Q: What does rev-vdW-DF2 give for the elementary step CH* -> C* + H* on the Ru(0001) surface (remark: this method missed its lab check)?
A: The activation barrier from the adsorbed reactant is 0.84 eV.

Q: What does r2SCAN molecular dynamics give for one impact of a neutral 25 eV Ar atom on slab of Si$_{0.5}$Ge$_{0.5}$(100)-(2×1) with one Cl at each end of every surface dimer (incident along the normal, aimed at a point 0.1 Å from the highest atom, which is Cl, on a line that passes 0.10 Å from Cl 2.0 Å above the top and 0.75 Å from Ge at the top, slab at 0 K) (remark: not checked against measurements; one trajectory, not a mean)?
A: The kinetic energy of the reflected Ar is 1.55 eV, the share of its energy that the reflected Ar keeps is 6.2 %, the exit angle of the reflected Ar (from the normal) is 28 degrees and the scattering angle of the reflected Ar (from its incident direction) is 152 degrees.

Q: What does HSE give for a Ge dangling bond bonded to two O atoms and one Ge atom near the interface between GeO$_2$ and Ge(001) in model 2 (1.1 Å into the amorphous GeO2 from interface 1, total charge 0, reaction: Ge• + H2 → Ge-H + H) (remark: one path at one site in one model; not checked against measurements)?
A: The forward barrier is 1.27 eV.

Q: What does PBE0-D3(BJ)/SMD//B3LYP-D4 give for the Ga-O bond-breaking reaction in wet etching of Ga silicate by aqueous HCl (cluster model Ga(OH)$_2$(H$_2$O)-OSi(OH)$_3$) (via initial addition of the incoming ligand to the metal, 1 M etchant as a preformed complex, 3 added explicit waters) (remark: this method missed its lab check; the metal has fewer neighbors than in many solids, so may react far more easily than its film; the metal may hold too few waters; ωB97M-V's barriers on metals are below measured ones; forms with a further bridge, which can be much lower, were left out)?
A: The Gibbs energy barrier at 25 °C (largest rise from the reactants or any minimum reached first) is 34.3 kJ/mol and the log10 of the Eyring rate per bond in s⁻¹ (25 °C, 1 mol/L of preassociated etchant) is 6.8.

Q: What does r2SCAN+rVV10 give for a neutral P atom on Si's site in hydrogen-passivated silicon (111) surface (1.15 nm² supercell) (remark: this method missed its lab check)?
A: The segregation energy from the eighth atomic layer to the top atomic layer (negative if favourable) is 0.17 eV, the segregation energy from the eighth atomic layer to the second atomic layer (negative if favourable) is -0.02 eV, the segregation energy from the eighth atomic layer to the third atomic layer (negative if favourable) is 0.02 eV, the segregation energy from the eighth atomic layer to the fourth atomic layer (negative if favourable) is 0.01 eV and the segregation energy from the eighth atomic layer to the top atomic layer, with that site's H gone to the gas as ½ H2 (negative if favourable) is -0.52 eV.

Q: What does scalar-relativistic PBE0 give for an isolated pair of neutral Ne and Cd atoms (lowest electronic state found, head-on collision, by centre-of-mass energy) (remark: not checked against measurements)?
A: The distance of closest approach (at 1 eV) is 2.131 Å, the distance of closest approach (at 3 eV) is 1.805 Å, the distance of closest approach (at 10 eV) is 1.493 Å, the distance of closest approach (at 30 eV) is 1.239 Å, the distance of closest approach (at 100 eV) is 0.963 Å and the distance of closest approach (at 300 eV) is 0.713 Å.

Q: What does RPBE-D3//r2SCAN+rVV10 give for O$_3$ on a fluorinated bixbyite In$_2$O$_3$(111) slab with 3.4 F in bridging sites per nm² (molecular adsorption, coverage 0.56 nm⁻²) (remark: not checked against measurements)?
A: The adsorption energy (negative if bound) is -0.43 eV.

Q: What does ωB97M-V//ωB97X-D3(BJ) give for the gas-phase dissociative ionization e⁻ + Si(NMe2)(OMe)2 → Si(NMe2)(OMe) + OCH3⁺ (rearranged) + 2 e⁻ (remark: not checked against measurements)?
A: The thermochemical threshold energy at 0 K is 9.74 eV.

Task: estimate the RPBE//r2SCAN+rVV10 result for hydroxylated β-Ga$_2$O$_3$(010) (initially 5.8 terminal and 5.8 bridging OH/nm²) with 0.7 OH/nm² replaced by Cl (1.37 nm² supercell).
Answer: shift of the vacuum level from the unmodified surface (against the potential deep in the slab) 0.32 eV

Q: What does r²SCAN give for polar orthorhombic Hf$_{0.5}$Zr$_{0.5}$O$_2$ with Si substituting for 6.25% of the cations (no applied stress, one quasirandom Hf$_{15}$Zr$_{15}$Si$_2$O$_{64}$ supercell, single-domain homogeneous reversal, Pbcm-mediated, O crossing from one side of the cation planes to the other) (remark: not checked against measurements)?
A: The switching barrier is 195.0 meV per formula unit, the energy of the reversed state relative to the start, with the dopants left in place is 2.1 meV per formula unit and the spontaneous polarization (half the charge switched along c) is 83.1 μC/cm².

Task: estimate the r²SCAN result for Cl on O's site in a stack of amorphous SiO2 between Mo(110) electrodes with 1.8 more O per nm² (2.0 Å from the electrode's outer plane at interface 1, at a site bonded to 2 Mo + 1 Si, 8.9×10¹³ per cm²) (remark: one site in one model; the defect moves or rebonds away from this site; includes another atom's leaving its site).
Answer: number of Bader electrons that the electrode gains from the defect -0.66, length of the Cl atom's shortest bond, to Mo 2.44 Å and Bader charge of the Cl atom -0.60 e

Q: What does rev-vdW-DF2//r2SCAN+rVV10 give for iPrOH adsorbed on amorphous HfO2 with 6.7 OH per nm² (molecular adsorption, coverage 0.84 nm⁻²) (remark: not checked against measurements; one small patch, and a learned potential made the glass)?
A: The adsorption energy (negative if bound) is -1.06 eV.